{"compound": "orthorhombic Ba3Ga2Ge2", "space_group": "No. 71", "system": "Ga-site Sn (SnGa), 1 in 10", "method": "DFT-r2SCAN", "a-axis lattice constant [Å]": 4.338, "lattice parameter b [Å]": 5.105, "c-axis lattice parameter [Å]": 19.91, "avg. dopant–NN distance (3 neighbors) [Å]": 2.717, "volume change per atom [%]": 0.845}
{"compound": "orthorhombic La3YSb4", "space_group": "No. 65", "method": "DFT-r2SCAN", "a-axis lattice constant [Å]": 9.157, "lattice parameter b [Å]": 12.95, "c-axis lattice parameter [Å]": 4.584}
{"compound": "rhombohedral ordered In0.6Al0.4Sb", "space_group": "No. 160", "method": "DFT-HSE06", "a-axis lattice constant [Å]": 4.521, "c-axis lattice parameter [Å]": 55.38, "density [g cm⁻³]": 5.118, "mean nearest-neighbour (NN) spacing [Å]": 2.732, "shortest interatomic distance [Å]": 2.666}
{"compound": "tetragonal MgFeIr2", "space_group": "No. 123", "system": "Fe-site Ru (RuFe), 1 in 8", "method": "DFT-PBEsol", "a-axis lattice constant [Å]": 2.739, "c-axis lattice parameter [Å]": 7.397, "avg. dopant–NN distance (12 neighbors) [Å]": 2.629, "volume change per atom [%]": 0.628}
{"compound": "monoclinic Pd8Zn3", "space_group": "No. 12", "method": "DFT-r2SCAN", "a-axis lattice constant [Å]": 8.652, "lattice parameter b [Å]": 3.817, "c-axis lattice parameter [Å]": 10.11, "density [g cm⁻³]": 10.85, "mean nearest-neighbour (NN) spacing [Å]": 2.680, "lattice angle β of the conventional cell [degrees]": 106.0}
{"compound": "tetragonal BaCaMgAu2", "space_group": "No. 119", "system": "Mg-site Cd (CdMg), 1 in 5", "method": "DFT-r2SCAN", "a-axis lattice constant [Å]": 4.607, "c-axis lattice parameter [Å]": 13.20, "avg. dopant–NN distance (8 neighbors) [Å]": 3.137, "volume change per atom [%]": -0.118}
{"compound": "Mn2IrRhCo2Al2", "space_group": "P-4m2", "system": "Ru substituting for Ir, 1 in 4", "method": "DFT-r2SCAN", "a-axis lattice constant [Å]": 4.149, "c-axis lattice parameter [Å]": 5.860, "avg. dopant–NN distance (8 neighbors) [Å]": 2.533, "volume change per atom [%]": -0.266}
{"compound": "BaAg2Ge2", "system": "thin film exposing the (100) face, about 9 Å thick", "method": "DFT-PBEsol", "a-axis lattice constant [Å]": 4.562, "lattice parameter b [Å]": 10.63, "mean nearest-neighbour (NN) spacing [Å]": 2.720, "out-of-plane distance between the outermost atoms [Å]": 7.064}
{"compound": "tetragonal TaRu5Si4", "space_group": "No. 123", "method": "DFT-r2SCAN", "a-axis lattice constant [Å]": 2.908, "c-axis lattice parameter [Å]": 15.37, "density [g cm⁻³]": 10.20, "mean nearest-neighbour (NN) spacing [Å]": 2.512, "shortest interatomic distance [Å]": 2.450}
{"compound": "ScFe12", "space_group": "I4/mmm", "system": "Cr substituting for Fe (site 3 of 3), 1 in 24", "method": "DFT-PBEsol", "remark": "doubtful", "a-axis lattice constant [Å]": 8.115, "c-axis lattice parameter [Å]": 4.596, "avg. dopant–NN distance (10 neighbors) [Å]": 2.449, "volume change per atom [%]": 0.612}
{"compound": "rhombohedral Sc4Pd2AgIn", "space_group": "No. 166", "method": "DFT-r2SCAN", "a-axis lattice constant [Å]": 4.788, "c-axis lattice parameter [Å]": 23.53, "density [g cm⁻³]": 6.562, "mean nearest-neighbour (NN) spacing [Å]": 2.883, "shortest interatomic distance [Å]": 2.847}
{"compound": "orthorhombic ordered MnP0.5As0.5", "space_group": "No. 31", "method": "DFT-PBEsol", "a-axis lattice constant [Å]": 3.221, "lattice parameter b [Å]": 5.290, "c-axis lattice parameter [Å]": 5.870}